DFT results

OH-terminated α-cristobalite SiO2(101) with 4.9 OH nm⁻² as single silanols, reaction O-SiHCl2* + H → O-SiHCl* + HCl (ligand's removal by a hydrogen atom; following O-H* + SiHCl3 → O-SiHCl2* + HCl; the grafted Si is bonded to one O of the surface), 1.63 nm² cell; HSE06-D3(BJ)//r2SCAN+rVV10 with a ωB97M-V cluster correction (remark: not checked against measurements); E(TS) − E(adsorbed reactants): 0.94 eV; energy of the transition state with respect to the infinitely separated reactants: 0.94 eV; reverse activation barrier E_a,r with respect to the adsorbed products: 0.86 eV; overall energy barrier including desorption (largest rise from any state to a subsequent one): 0.94 eV